Computed values

Q: What does r²SCAN give for CaGeS2 in Pmc21?
A: The elastic stiffness C11 is 99.3 GPa, the elastic stiffness C12 is 47.5 GPa, the elastic stiffness C13 is 25.4 GPa, the elastic stiffness C22 is 80.1 GPa, the elastic stiffness C23 is 7.1 GPa and the elastic stiffness C33 is 88.8 GPa.

Q: What does r²SCAN give for GaIrRhTa in No. 119?
A: The elastic stiffness C11 is 332 GPa, the elastic stiffness C12 is 240 GPa, the elastic stiffness C13 is 193 GPa, the elastic stiffness C33 is 435 GPa, the elastic stiffness C44 is 85.7 GPa and the elastic stiffness C66 is 189 GPa.